Calculated properties

compound, symmetry, system, functional, remark, result
O₂PbSeSn, I4mm, -, optB88-vdW, -, DOS within ~0.2 eV of E_F 0.415 states/eV per atom
AlB₃P₄, P4̄3m, -, r2SCAN meta-GGA, -, electron effective mass 0.33 m₀
hexagonal cadmium(II) telluride, -, -, GGA-PBEsol, -, lowest optical phonon frequency at Γ (imaginary shown as negative) 26.63 cm^-1
Hg₃MgS₃Se, Pm, -, GGA-PBE, doubtful: the gap is so narrow that the bands may be inverted, hole conductivity effective mass (directional harmonic mean) 0.108 m₀
PbZnS2, R-3m, -, PET-OMAD-S (machine-learned potential), -, E_f -0.52 eV/atom
intermetallic CoFePt₂Ni₄, Pmmm, -, MACE-MPA-0 (machine-learned potential), -, average volume per atom 12.4 Å³ per atom
PtNi5Ge2Si4, Pm, +3% biaxial strain in the (010) plane, GGA-PBEsol, -, DOS within ~0.4 eV of E_F 0.300 states/eV per atom; mean biaxial stress (tension positive) 3.897 GPa
Nb2W2S7Se, P3m1, +1.5% uniaxial strain along [1-100], PBE+D3(BJ), -, energy relative to the unstrained structure 2.219 meV atom⁻¹; stress along the uniaxial loading direction (positive for tension) 2.768 GPa